Computed values

MACE-MPA-0 (machine-learned potential) run on tetragonal Fe2PtCo9 (P4/mmm) finished: elastic constant C44 = 119.0 GPa, Voigt-Reuss-Hill Poisson ratio ν_VRH = 0.307, polycrystalline longitudinal sound velocity = 5.295 km s⁻¹, vt (polycrystal) = 2.792 km s⁻¹, elastic Debye temperature θD = 410.5 K